DFT results

Task: estimate the HSE06 on r2SCAN geometries result for an O atom (bonded to 2 In and 1 Zn at 1.92 to 2.12 Å) in amorphous InGaZnO4 (cooled at 270 K/ps) (defect-free, quenched sample 6) (remark: such values missed their lab check; a learned potential made the glass).
Answer: electric quadrupole coupling constant C_Q of the O-17 nucleus 3.31 MHz